DFT results

compound  space group  system  theory  remark  result
OH/h-BN (freestanding monolayer)  -  coverage 0.74 × 10¹⁴ cm⁻², molecular state  r2SCAN+rVV10  not checked against measurements  adsorption energy (negative if bound) -0.53 eV
oxygen vacancy (V_O) in low-density amorphous InGaZnO4 (ρ = 4.75 g/cm³)  -  168-atom supercell, sample 4, E_F at the CBM, referenced to ½O2  hybrid DFT (HSE06)  a learned potential made the glass; not checked against measurements; corrected for the glass's own relaxation  formation energy at the most stable site (charge 0) 2.38 eV
a shorted capacitor of wurtzite Al0.75Sc0.25N (0001) between Si-ended NiSi2(111) electrodes  -  8 cation planes thick, ordered alloy with zigzag chains of the rarer cation, fluorite-type NiSi2 strained to fit the film, abrupt single-domain model  HSE06 band edges on the r2SCAN+rVV10 line-up  this method missed its lab check  electron barrier (interface that the polarization points away from) 2.51 eV; electron barrier (interface that the polarization points toward) 2.44 eV; hole barrier (interface that the polarization points away from) 2.46 eV; hole barrier (interface that the polarization points toward) 2.54 eV
pristine TiN (100) facet  -  surface Ti atom (bonded to 5 N, and to O of the adsorbate; 0.1 Å below the adsorbate-free surface's top heavy atom) beside intact adsorbed SiMe3(OEt), adsorbed at an areal density of 0.86/nm²  RPBE ΔSCF on r2SCAN+rVV10 geometries  its lab check passed, but had no case like this; its calibration, in a metal, may not carry over  core-level Ti 2p3/2 binding energy (from the Fermi level, calibrated to one measured line) 454.91 eV
interstitial O2 molecule in a-InGaZnO of composition In:Ga:Zn = 3:2:1  -  site bordering a void, molecular O2 with S = 1 for q = 0, O–In bond length 2.50 Å, other O without metal bonds  HISS  a learned potential made the glass; not checked against measurements, and a related check on crystals missed; one site in one model  transition level below conduction band (0/-2) 1.25 eV; transition level below conduction band (0/-1) 1.59 eV; transition level below conduction band (-1/-2) 0.91 eV
(Ba, Nb) co-doped monoclinic ZrO2 (P21/c) with 3.12% Ba and 6.25% Nb on the cation sites  -  zero external stress, random alloy modelled by one Zr29Nb2BaO64 SQS  r2SCAN+rVV10  not checked against measurements  shortest edge of the pseudocubic cell 5.139 Å; middle edge of the pseudocubic cell 5.246 Å; longest edge of the pseudocubic cell 5.284 Å
La4Al5Br2  Cmmm  r2SCAN structure, axes c < a < b  r2SCAN + Boltzmann transport with a constant mean free path  not checked against measurements  transverse orbital magnetoresistance Δρ/ρ (averaged over three axes, with field times mean free path at 100 T nm) 3.8 %; transverse orbital magnetoresistance Δρ/ρ (averaged over three axes, with field times mean free path at 1000 T nm) 85 %; longitudinal orbital magnetoresistance Δρ/ρ (averaged over three axes, with field times mean free path at 100 T nm) 1.8 %; longitudinal orbital magnetoresistance Δρ/ρ (averaged over three axes, with field times mean free path at 1000 T nm) 28 %
SiClI2(a) → SiI2(a) + Cl(a) step on the C49-TiSi2(021) slab terminated by Si (bulk cell with a < c < b)  -  -  rev-vdW-DF2  not checked against measurements; the surface itself rearranges; an adsorbate has partly split  reaction energy (each species adsorbed separately) -0.44 eV
zinc oxide  -  lithium–hydrogen complex (Li_Zn–H_i), charge 0, C3v symmetry, atom: the defect's Li, with 4 O, 1 H and 3 Zn as neighbours  DFT (r2SCAN)  -  on-site force constant (stiffest axis, with all other atoms held) 7.48 eV/Å²; on-site force constant (middle axis, with all other atoms held) 7.35 eV/Å²; on-site force constant (softest axis, with all other atoms held) 3.70 eV/Å²
LuSi  Cmcm  (011) top surface, current in that plane and perpendicular to [100], single crystal with fully diffuse surfaces  r2SCAN + a Boltzmann size-effect model  not checked against measurements; its bulk resistivity comes from a calculation that missed its lab check  square-wire resistivity at 295 K (5 nm wide) 93.8 μΩ cm; square-wire resistivity at 295 K (10 nm wide) 60.0 μΩ cm; square-wire resistivity at 295 K (20 nm wide) 43.4 μΩ cm
Si(100)-(2×1):H,OH (one of each per dimer, OH at the same end of every dimer in a row)  -  band of the N-C stretch of CH3 bonded to N (mixed with the C-C stretch of CH3 bonded to C; the lower in wavenumber of 2 such; 3 modes per cell) at the reacting site after the step O-H* + Hf(NEtMe)4 → O-Hf(NEtMe)3* + HNEtMe, cell area 1.2 nm²  r2SCAN+rVV10  the product may have lower forms  mean length of the stretching bonds 1.454 Å; Cartesian force constant between the bond's two atoms (along the bond) 19.6 eV/Å²; share of the named motion in the band 25 %
monoclinic HfO2  P21/c  N on O's site next to Si on Hf's site, charge +2, spin 1/2, on the O site with 3 Hf at a mean 2.08 Å, about C1 symmetry, nucleus: Hf with 6 O at 2.04 to 2.24 Å and 1 N at 2.22 Å, 2.22 Å from the atom with the most spin  DD-PBE0 on HSE06 geometries  the isotropic part lacks core polarization  isotropic ¹⁷⁷Hf hyperfine coupling a -10.3 MHz; axial ¹⁷⁷Hf hyperfine coupling b (A∥ = a + 2b) -0.60 MHz
β-Si3N4(0001) with 6.0 OH and 6.0 NH per nm²  -  reaction O-[C3H9Si]* + MoCl5 → O-MoCl4* + [C3H9Si]Cl at a full inhibitor layer of (dimethylamino)trimethylsilane (bound by SiMe3(NMe2) + H* → SiC3H9* + C2H7N; 2.0 per nm²), less one molecule per cell,, 1.50 nm² cell  optB88-vdW//r2SCAN+rVV10  not checked against measurements; an unconfirmed saddle; the slab has a lower form  transition-state energy (relative to the separated reactants) 1.64 eV; activation barrier (from the adsorbed state) 3.10 eV
step in which adsorbed CHC(O)O and adsorbed O react to give adsorbed CC(O)O and adsorbed OH on Mo(321)  -  -  harmonic transition-state theory on r2SCAN+rVV10//rev-vdW-DF2  the same calculation in rev-vdW-DF2 missed its lab check on barriers  log10 of the forward rate constant in s⁻¹ (200 °C, per site at unit coverages) 1.3; log10 of the forward rate constant in s⁻¹ (300 °C, per site at unit coverages) 3.4; log10 of the forward rate constant in s⁻¹ (400 °C, per site at unit coverages) 4.8; log10 of the backward rate constant in s⁻¹ (300 °C, per site at unit coverages) 5.1
gas-phase ion-pair dissociation e⁻ + InH2Cl → InHCl⁺ + H⁻ + e⁻  -  -  r2SCAN-D4//ωB97X-D3(BJ)  not checked against measurements  thermochemical threshold energy at 0 K 9.62 eV
atomic C adsorbed on Ru(0001) precovered with 3.9 N per nm²  -  1.02 nm² cell  rev-vdW-DF2  the layer rearranges into a higher form than its reference, and a lower one may exist; the search may have missed a lower arrangement of the layer  net Bader charge on the adsorbate -0.60 e; work function change on adsorption 0.16 eV; highest harmonic wavenumber of the adsorbate 599 cm-1